| Compound | Case | Method | Remark | Direction-averaged optical permittivity |
|---|---|---|---|---|
| polar orthorhombic (Pca21) Hf0.5Zr0.5O2 with Sr on 3.12% of the cation sites and compensating vacancies on 1.56% of the O sites | stress-free, one quasi-random Zr16Hf15SrO63 cell | DFT (LDA) | not checked against measurements | 5.27 |
| Ti-doped monoclinic Hf0.5Zr0.5O2 (P21/c) with 37.5% of cation sites substituted | fully relaxed, single Ti12Hf10Zr10O64 SQS | DFT (PBEsol) | not checked against measurements | 5.92 |
| charge-compensated La-doped tetragonal Hf0.5Zr0.5O2 (P42/nmc) with La on 6.25% of cation sites and vacancies on 1.56% of O sites | +3% biaxial strain relative to the polar phase's (111) plane, lowest-energy orientation for this phase, one Hf15Zr15La2O63 SQS cell | DFT (r2SCAN) | not checked against measurements; the tetragonal cell is distorted, and is tetragonal only on average | 4.82 |
| polar orthorhombic (Pca21) Hf0.5Zr0.5O2 with Cd on 6.25% of the cation sites and compensating vacancies on 3.12% of the O sites | stress-free, one quasi-random Hf15Zr15Cd2O62 cell | r²SCAN+rVV10 | not checked against measurements | 4.84 |
| tetragonal (P42/nmc) ZrO2 with Si on 6.25% of the cation sites | clamped to the polar phase's (111) plane at -1% biaxial strain, in its own lowest orientation, one quasi-random Zr30Si2O64 cell | DFT (LDA) | not checked against measurements | 5.42 |
| polar orthorhombic (Pca21) ZrO2 with Ni on 3.12% of the cation sites and compensating vacancies on 1.56% of the O sites | fully relaxed, single Zr31NiO63 SQS | DFT (PBEsol) | not checked against measurements | 5.52 |
| tetragonal (P42/nmc) ZrO2 with Ce on 9.38% of the cation sites | stress-free, one quasi-random Zr29Ce3O64 cell | DFT (r2SCAN) | not checked against measurements | 5.27 |
| Ce-doped monoclinic Hf0.5Zr0.5O2 (P21/c) with 6.25% of cation sites substituted | fully relaxed, single Hf15Zr15Ce2O64 SQS | r²SCAN+rVV10 | not checked against measurements | 4.86 |
| P21/c monoclinic phase of ZrO2 with In dopants on 12.5% of cation sites and Ta co-dopants on 12.5% | fully relaxed, single Zr24In4Ta4O64 SQS | hybrid DFT (HSE06) | not checked against measurements | 4.53 |
| Mg:Hf0.5Zr0.5O2, tetragonal P42/nmc, 3.12% cation-site substitution with 1.56% compensating and 3.12% additional uncompensated O-site vacancies | fully relaxed, single Zr16Hf15MgO61 SQS | hybrid DFT (HSE06) | not checked against measurements; the tetragonal cell is distorted, and is tetragonal only on average; the cell is held, and may deform if free | 4.92 |
| polar orthorhombic (Pca21) Hf0.5Zr0.5O2 with Y on 12.5% of the cation sites and compensating vacancies on 3.12% of the O sites | fully relaxed, single Hf14Zr14Y4O62 SQS | hybrid DFT (HSE06) | not checked against measurements | 4.40 |
| germanium-doped tetragonal-phase ZrO2 (P42/nmc), doping level 6.25% of cation sites | +2% biaxial strain relative to the polar phase's (111) plane, lowest-energy orientation for this phase, one Zr30Ge2O64 SQS cell | DFT (LDA) | not checked against measurements | 5.44 |
| charge-compensated Sc-doped tetragonal ZrO2 (P42/nmc) with Sc on 6.25% of cation sites and vacancies on 1.56% of O sites | fully relaxed, single Zr30Sc2O63 SQS | DFT (PBEsol) | not checked against measurements | 5.54 |
| charge-compensated Lu-doped tetragonal Hf0.5Zr0.5O2 (P42/nmc) with Lu on 6.25% of cation sites and vacancies on 1.56% of O sites | -2% biaxial strain relative to the polar phase's (111) plane, lowest-energy orientation for this phase, one Hf15Zr15Lu2O63 SQS cell | DFT (PBEsol) | not checked against measurements; the tetragonal cell is distorted, and is tetragonal only on average | 5.26 |
| Lu,Ta-codoped polar orthorhombic HfO2 (Pca2₁) with 12.5% Lu and 12.5% Ta on the cation sites | fully relaxed, single Hf24Lu4Ta4O64 SQS | DFT (r2SCAN) | not checked against measurements | 4.77 |
| Gd,Nb-codoped polar orthorhombic ZrO2 (Pca2₁) with 6.25% Gd and 6.25% Nb on the cation sites | fully relaxed, single Zr28Gd2Nb2O64 SQS | DFT (r2SCAN) | not checked against measurements | 5.08 |